Simulation summary

| crystal | case | functional | remark | result |
|---|---|---|---|---|
| transition state 1 of the InF2(H2O)-OIn(OH)2(H2O) + HF2⁻ reaction in water (In–O scission, cluster model of In2O3) | 3 further explicit waters, etchant at 1 mol/L, a path on which the metal first binds the new group; at this point: In-F forms | B3LYP-D4/C-PCM | - | unsigned wavenumber of the imaginary mode 105 cm⁻¹; r(In–F, forming) 2.541 Å |
| α-cristobalite SiO2(101) with 4.9 single silanols per nm², then modified (added HF: 0.6 per nm²) | recoil ejection of F from the surface, kick along the outward normal to the F atom, which has 1 F-Si bond to the surface and lies 1.62 Å below the highest atom, 1.63 nm² cell at 0 K, one trajectory after a recoil of 8.628 eV | r2SCAN molecular dynamics | - | normal kinetic energy of the F atom at 63.34 fs 1.44 eV; normal kinetic energy of the F atom at 76.84 fs 1.21 eV; normal kinetic energy of the F atom at 91.84 fs 1.08 eV; normal kinetic energy of the F atom at 106.84 fs 1.01 eV; normal kinetic energy of the F atom at 123.34 fs 0.94 eV |
| the gas-phase ligand exchange Cu(hfac)(cod) + AlH3 → CuH(cod) + AlH2(hfac) | cod: 1,5-cyclooctadiene, hfac: hexafluoroacetylacetonate | ωB97M-V//ωB97X-D3(BJ) | - | Eckart-barrier tunneling enhancement factor at the highest saddle point at 100 °C 1; Eckart-barrier tunneling enhancement factor at the highest saddle point at 200 °C 1; Eckart-barrier tunneling enhancement factor at the highest saddle point at 300 °C 1; Eckart-barrier tunneling enhancement factor at the highest saddle point at 400 °C 1 |
| H3PO4-facilitated splitting of the Si–N linkage of Si(NH2)F2-NH2 (a molecular model of silicon nitride) by water in aqueous media | microsolvated by 3 extra waters, 1 mol/L etchant, associative route | ωB97M-V/C-PCM//B3LYP-D4 | this method missed its lab check | ΔG for forming the first intermediate, an adduct, from the separate reactants at 25 °C -27.7 kJ mol⁻¹ |